Calculated properties

According to EAM (force field), AlCu₂Pt in P2/m (remark: doubtful: it relaxed to a cell whose proportions differ from the given one's by over 8%) has a frequency of the lowest Γ-point optical mode (negative values denote imaginary frequencies) of 63.68 cm^-1. At the rVV10 level, YGe₂SbTe₅ in P3m1 shows a density of 5.787 g/cm^3, an average nearest-neighbor distance of 3.016 Å, an a-axis lattice constant of 4.348 Å, a length of lattice vector c of 17.42 Å and an average distance from the Y site to its 6 nearest neighbors of 3.103 Å. At the HSEsol level, CrLaKO₄ in I4mm shows a largest single-site spin moment (m_max) of 2.039 μ_B. At the DFT (PBEsol) level, ordered CdS₀.₇₅Se₀.₂₅ in Pmm2 (-0.8% equibiaxial strain in (001)) shows a calculated electronic band gap of 0.77 eV. According to DFT (r2SCAN), NiAs-type MoN in P6₃/mmc (-2.4% equibiaxial strain in (10-10)) has a N(E) within ~0.2 eV of E_F of 0.430 states/eV per atom and a mean carrier speed at the Fermi energy of 7.445 10⁵ m/s. At the DFT (PBEsol) level, In₈Cu₂AuAg in P422 shows a N(E) within ~0.4 eV of E_F of 0.348 states/eV per atom. According to DFT (PBEsol), ZrTi3N4 in Pm-3m (-2% uniaxial strain along [001]) has a calculated electronic band gap of 0.00 eV. At the DFT (PBEsol) level, MgPd in P4/mmm (remark: doubtful) shows a mean carrier speed at the Fermi energy of 7.866 10⁵ m/s. At the optB88-vdW level, ordered InSe₀.₅S₀.₅ in P-6m2 (remark: doubtful: it includes the strain energy of another functional's geometry) shows a heat of formation of -0.56 eV atom⁻¹. At the hybrid DFT (HSE06) level, wurtzite InN in P63mc shows a calculated E_g^dir of 0.563 eV. When it is measured, the band gap is 0.7 eV (wurtzite, 298 K, approximate). At the DFT (r2SCAN) level, Mg2ZnO3 in P-6m2 (+1% biaxial strain in the (0001) plane) shows an a-axis lattice constant of 3.510 Å, a length of lattice vector c of 12.61 Å, a density of 3.997 g/cm^3, an average nearest-neighbor distance of 2.027 Å, a minimum first-shell distance around Mg of 2.027 Å and a maximum distance from Mg to its first-shell neighbors of 2.111 Å. At the DFT (r2SCAN) level, orthorhombic GeS in Pnma (remark: doubtful: it includes the strain energy of another functional's geometry) shows a heat of formation of -0.25 eV atom⁻¹. Experimentally, GeS (Pnma) has a formation enthalpy of -69 kJ/mol (298 K). At the MACE-MPA-0 (machine-learned potential) level, Ni₂IrCoGe₄ in Pm shows a bulk modulus of 139 GPa. According to DFT (LDA), ordered MnS₀.₅Se₀.₅ in P4mm (+1.5% (001) biaxial strain, out-of-plane dimension fixed) has a largest single-site spin moment (m_max) of 3.735 μ_B. According to rev-vdW-DF2, TiPbS₃ in R3m has an a-axis lattice constant of 3.590 Å, a length of lattice vector c of 29.67 Å, a density of 5.286 g/cm^3, an average nearest-neighbor distance of 2.534 Å, a minimum first-shell distance around Pb of 2.635 Å and a maximum distance from Pb to its first-shell neighbors of 2.635 Å. Experiment gives TiPbS3 (tetragonal) a density of 5.6 g/cm³ (experimental density). According to DFT (PBEsol), ordered LiTa₀.₅Nb₀.₅O₃ in Fm-3m (at 5 gigapascals) (remark: doubtful) has a harmonic mean of the directional hole effective masses of 1.596 mₑ.